First-principles data

crystal & symmetry & system & functional & volume [Å³/atom] \\
\hline
MgO₂Zn & C2/m & at a pressure of 5 GPa & PBEsol & 9.3 \\
GaIn₂N₃ & P3̄m1 & at a pressure of 10 GPa & PBEsol & 11.0 \\
W5Mo3 & Pm & - & MACE-MPA-0 (machine-learned potential) & 16.1 \\
SnMgTe2 & P3m1 & - & r²SCAN+rVV10 & 34.4 \\